| Formula | Symmetry | Method | Remark | Result |
|---|---|---|---|---|
| ordered Cs0.5Rb0.5Li2As0.5P0.5 | No. 25 | PBEsol+D3(BJ) | doubtful | hole mass (harmonic mean over directions) 0.467 m_e |
| Sb3GaSe2S2Te2 | No. 8 | rVV10 | doubtful | hole mass (harmonic mean over directions) 0.353 m_e |
| GaAlS3 | No. 9 | EV93 | - | hole mass (harmonic mean over directions) 1.627 m_e |
| ordered AlP0.5As0.25Sb0.25 | No. 160 | r2SCAN | - | hole mass (harmonic mean over directions) 0.285 m_e |
| CsYSTe | No. 160 | TM | - | hole mass (harmonic mean over directions) 0.430 m_e |
| CsRb2InBr2Cl2 | P2/m | HSE06 | doubtful | hole mass (harmonic mean over directions) 2.216 m_e |
| KLaSTe | No. 160 | r2SCAN | - | hole mass (harmonic mean over directions) 0.669 m_e |
| Sr2TiPtO6 | No. 87 | r2SCAN | doubtful: two programs disagree under PBEsol | hole mass (harmonic mean over directions) 1.835 m_e |
| ordered Mg0.5Hg0.5Te0.75Se0.25 | No. 8 | TASK | - | hole mass (harmonic mean over directions) 0.374 m_e |
| half-Heusler NbIrGe | - | optB88-vdW | doubtful | hole mass (harmonic mean over directions) 0.381 m_e |
| KNaCa2I2Br4 | Amm2 | MGGAC | doubtful | hole mass (harmonic mean over directions) 1.226 m_e |
| MgPb2Br5Cl | No. 8 | SCAN+rVV10 | - | hole mass (harmonic mean over directions) 1.119 m_e |
| Cd2MgZn3S2Se4 | No. 1 | r2SCAN+D4 | - | hole mass (harmonic mean over directions) 0.351 m_e; energy of mixing from CdZn2SSe2 and CdMg2SSe2 in the Imm2 structure 5.132 meV/atom |
| Sr2Sb2O2S3 | C2/m | PBEsol | - | hole mass (harmonic mean over directions) 0.528 m_e; shear modulus (Hill average) 26.40 GPa; Young's modulus (Hill average) 67.19 GPa; Poisson's ratio (Hill average) 0.272; longitudinal speed of sound in a polycrystal 4.219 km/s |
| Sr2GaBiO6 | No. 12 | PBEsol | doubtful | hole mass (harmonic mean over directions) 1.721 m_e |
| ordered AgGa0.5Al0.5Se2 | No. 82 | r2SCAN | - | hole mass (harmonic mean over directions) 0.384 m_e |